DFT results

Calculations on a tungsten-for-hafnium substitution (W_Hf) in Hf1 O4 Zr1 (Pc) (total spin moment of 2 μB in the 0 charge state and 3 μB in the -1 charge state) with r2SCAN (remark: the host also self-traps holes; from an extrapolated curve; such barriers missed their lab check, and real ones can be far lower) yield a Marcus barrier for hole capture in charge state -1 of 1.65 eV.
Calculations on a vacancy of O in α-quartz SiO2 (P3221) (net spin 0 μB at charge +2 and 1 μB at charge +1) with HISS (remark: one charge is never the lowest (negative U); the carrier changes its orbital on the way; one vibration describes it poorly; such barriers missed their lab check, and real ones can be far lower) yield a Marcus electron-capture barrier, q = +2 of 0.45 eV, a classical hole capture barrier at charge +1 from the configuration coordinate diagram of 0.44 eV and a Marcus barrier for hole capture in charge state +1 of 0.15 eV.
With DD-r2SCAN, we obtain for a carbon vacancy defect (v_C) in 4H-SiC (P63mc) (quasi-cubic (k) C site, total magnetic moment 1 μB for q = +1 and 0 μB for q = 0, metastable configuration for q = 0) (remark: a lower electronic state was found; such barriers missed their lab check, and real ones can be far lower) a Marcus electron-capture barrier, q = +1 of 0.23 eV, a classical hole capture barrier at charge 0 from the configuration coordinate diagram of 0.72 eV and a Marcus barrier for hole capture in charge state 0 of 0.57 eV.
With r2SCAN, we obtain for an iridium interstitial defect (Ir_i) in beta-Si3N4 (total spin moment of 1 μB in the +2 charge state and 2 μB in the +1 charge state) (remark: the carrier changes its orbital on the way; such barriers missed their lab check, and real ones can be far lower) a Marcus electron-capture barrier, q = +2 of 2.21 eV and a Marcus barrier for hole capture in charge state +1 of 0.00 eV.
With DD-r2SCAN, we obtain for a silicon vacancy defect (v_Si) in hafnon (HfSiO4) (total spin moment of 2 μB in the -2 charge state and 1 μB in the -3 charge state) (remark: one charge is never the lowest (negative U); the spin is unsure; such barriers missed their lab check, and real ones can be far lower) a Marcus electron-capture barrier, q = -2 of 1.57 eV and a Marcus barrier for hole capture in charge state -3 of 0.54 eV.
With DD-r2SCAN, we obtain for a nitrogen interstitial defect (N_i) in Si (total magnetization (μB): 1 for q = 0, 0 for q = -1, metastable minimum for q = 0) (remark: such barriers missed their lab check, and real ones can be far lower) a Marcus electron-capture barrier, q = 0 of 0.86 eV.
Calculations on substitutional beryllium (Be_C) in cubic diamond (C) (total spin moment of 2 μB in the 0 charge state and 1 μB in the -1 charge state) with HSE06 (remark: the spin is unsure; the carrier changes its orbital on the way; such barriers missed their lab check, and real ones can be far lower) yield a Marcus barrier for hole capture in charge state -1 of 0.66 eV.
With r2SCAN, we obtain for As on O's site in β-Ga2O3 (C2/m) (on the O site with 3 Ga neighbours at a mean 1.91 Å, net spin 0 μB at charge +1 and 1 μB at charge 0, in a metastable form at charge +1) (remark: a lower electronic state was found; one charge is never the lowest (negative U); one vibration describes it poorly; the host also self-traps holes; from an extrapolated curve; such barriers missed their lab check, and real ones can be far lower) a Marcus barrier for hole capture in charge state 0 of 0.01 eV.
Calculations on Tc on Ga's site in wurtzite GaN (P63mc) (net spin 2 μB at charge +2 and 1 μB at charge +1) with r2SCAN (remark: such barriers missed their lab check, and real ones can be far lower) yield a Marcus electron-capture barrier, q = +2 of 0.26 eV, a classical hole capture barrier at charge +1 from the configuration coordinate diagram of 0.27 eV and a Marcus barrier for hole capture in charge state +1 of 0.27 eV.
With HISS, we obtain for Ir on Ga's site in CuAu-I ordered InGaAs2 (P-4m2) (net spin 1 μB at charge +1 and 2 μB at charge 0) (remark: the spin is unsure; such barriers missed their lab check, and real ones can be far lower) a Marcus electron-capture barrier, q = +1 of 0.19 eV and a Marcus barrier for hole capture in charge state 0 of 0.06 eV.
With HSE06, we obtain for a ruthenium-for-hafnium substitution (Ru_Hf) in monoclinic HfO2 (total spin moment of 2 μB in the +2 charge state and 3 μB in the +1 charge state) (remark: a lower electronic state was found; the host also self-traps holes; from an extrapolated curve; such barriers missed their lab check, and real ones can be far lower) a Marcus barrier for hole capture in charge state +1 of 0.14 eV.
With HISS, we obtain for N on Al's site in wurtzite AlN (P63mc) (net spin 1 μB at charge +1 and 0 μB at charge 0) (remark: such barriers missed their lab check, and real ones can be far lower) a Marcus barrier for hole capture in charge state 0 of 0.34 eV.
Calculations on a fluorine–vacancy defect pair (F_i–v_Si) in zincblende SiGe (atomically ordered alloy, net magnetization 1 μB/cell (q = 0), 2 μB/cell (q = -1)) with HISS (remark: the same atoms are lower as another defect; the spin is unsure; such barriers missed their lab check, and real ones can be far lower) yield a Marcus barrier for hole capture in charge state -1 of 0.57 eV.
Calculations on substitutional osmium (Os_Ge) in Ge (total spin moment of 0 μB in the 0 charge state and 1 μB in the -1 charge state) with HISS (remark: such barriers missed their lab check, and real ones can be far lower) yield a Marcus electron-capture barrier, q = 0 of 0.00 eV and a Marcus barrier for hole capture in charge state -1 of 1.24 eV.
With DD-r2SCAN, we obtain for a silicon vacancy defect (v_Si) in N2 O1 Si2 (Cmc21) (total magnetization (μB): 0 for q = -2, 1 for q = -3, metastable minimum for q = -2) (remark: a lower electronic state was found; other motions may carry the capture; one vibration describes it poorly; such barriers missed their lab check, and real ones can be far lower) a Marcus barrier for hole capture in charge state -3 of 0.05 eV.
Calculations on a nitrogen-for-oxygen substitution (N_O) in Ga1 In1 O4 Zn1 (P2/m) (no cation disorder, O site with first shell of 3 In + 1 Zn at mean distance 2.12 Å, net spin moment 0 μB in charge state +5 and 1 μB in charge state +4) with HISS (remark: it has rearranged away from the named sites; an unsure charge correction; such barriers missed their lab check, and real ones can be far lower) yield a Marcus electron-capture barrier, q = +5 of 0.43 eV, a classical hole capture barrier at charge +4 from the configuration coordinate diagram of 0.16 eV and a Marcus barrier for hole capture in charge state +4 of 0.16 eV.